First-principles data

[RPBE on rescaled r2SCAN geometries] Cu (Fm-3m), cleavage through a sheet of Sn on Cu sites in the (110) plane, 2.77 Sn per nm² or 1 per 4 primitive cells of the plane, neutral cell, cut between atomic planes 1.26 Å apart (remark: the same calculation in r2SCAN missed its lab check): relaxed ΔW_sep per Sn atom (bulk-to-surface E_seg, negative if embrittling) = -1.29 eV, relative change in relaxed W_sep vs. the pure crystal = -20.4 %